First-principles data

GGA-PBEsol run on CuCsAs in #12 finished: bulk modulus = 23 GPa
mBEEF run on Al3AuPt2Zr3 in #157, platinum-site iron, 1 in 6 (remark: doubtful: it includes the strain energy of another functional's geometry) finished: substitution energy = 2.87 eV
HISS run on PtGeTe in Pca21, (010) surface, 6.3 Å film finished: calculated smallest direct gap = 1.279 eV
OFR2 run on full-Heusler Co2TiSi finished: calculated band gap = 0.00 eV